Calculated properties

Q: What does GGA-PBE give for a (100)-oriented surface of antiperovskite Sr₃SnO?
A: The surface energy is 0.73 J/m².

Task: estimate the r²SCAN result for a (118)-oriented surface of BaPd₂As₂ in I4/mmm.
Answer: surface energy 0.79 J/m²

Task: estimate the GGA-PBE result for a (111)-oriented surface of Y₂PdCu in Fm3̄m.
Answer: surface energy 1.12 J/m²

Q: What does r2SCAN+rVV10 give for a (001)-oriented surface of zirconium diphosphide in Pnma?
A: The surface energy is 1.61 J/m².

Q: What does r2SCAN+rVV10 give for a (205̄)-oriented surface of Ca₃La₈N₉H₂ in C2/m?
A: The surface energy is 0.90 J/m².

Q: What does r²SCAN give for a (101)-oriented surface of Er₅Pt₃ in I4/mcm?
A: The surface energy is 1.07 J/m².

Q: What does GGA-PBE give for a (111)-oriented surface of L12 Zr₃In?
A: The surface energy is 1.55 J/m².

Q: What does r2SCAN+rVV10 give for the (0001) surface of Ag2ZrCl6 in P-31m?
A: The surface energy is 0.10 J/m².